Calculated properties

CaSbBr in P4/nmm / r²SCAN+rVV10, from the optical spectrum / free-carrier plasma frequency ω_p: 5.51 eV